Calculated properties

Compound, System, Theory, Remark, Result
wurtzite CdSe (P63mc) with Br on 6.25% of the Se sites (1.1×10²¹ cm⁻³), "periodic array of neutral dopants, at the undoped r2SCAN+rVV10 lattice, no spin-orbit coupling", TASK on r2SCAN geometries, not checked against measurements, Fermi level position above the CBM 1.317 eV
bilayer of MoSSe (Se-Mo-S from the bottom) on MoSSe (S-Mo-Se from the bottom) with its upper layer shifted 1/6 of the cell's long diagonal from AbA AbA stacking, "under a vertical pressure of 2 GPa, sites lettered from the bottom, anions in capitals, AbA BcB is at 1/3", r2SCAN+rVV10, not checked against measurements, enthalpy relative to AbA BcB stacking 75.46 meV per unit cell; vertical separation between the closest atomic planes of neighboring layers 3.394 Å; electrostatic potential jump from the vacuum below to the vacuum above -10.4 mV